r2SCAN+U run on Rb3CrF7 in P4/mbm finished: effective hole mass parallel to the ab plane = 6.5 m0, c-axis hole effective mass = 5.3 m0
r²SCAN run on Mn4AlGeC2 in P-6m2 finished: Mn–C nearest-neighbor distance = 1.97 angstrom, Mn–Ge nearest-neighbor distance = 2.58 angstrom, Mn–Al nearest-neighbor distance = 2.68 angstrom
r²SCAN run on ScMg2Ru in Immm finished: CIELAB lightness L* = 79, CIE 1976 a* coordinate = 0.00, b* = -1, CIELAB chroma = 1
r2SCAN+rVV10 run on NaTlAl2Cl8 in R-3 finished: E_form = -1.8 eV/atom
r²SCAN run on Ba3Cu2HgO6 in P4/mmm finished: theoretical smallest direct gap = 1.09 eV, theoretical E_g^SOC = 0.21 eV
r2SCAN+rVV10 run on UH4C8O6 in P-1 finished: ratio of bulk to shear moduli (K/G) = 2.24, longitudinal speed of sound = 3.58 km s⁻¹, v_t = 1.89 km s⁻¹, average sound speed v_avg = 2.12 km s⁻¹, Debye temperature T_D = 279 K, lower limit of lattice thermal conductivity = 0.81 W/m-K
r2SCAN+rVV10 run on CsCaBiO3 in P2_1/m finished: electron m* (∥ b) = 1.8 m0, electron effective mass at 5° from the a axis = 1.8 m0, conduction-band effective mass at 5° from the normal to the (001) plane = 2.1 m0
r²SCAN run on ScNi6B4 in I-42m finished: bandwidth of hyperbolic dispersion = 0.00 eV, average interband ε₂ between 800 and 2500 nm = 52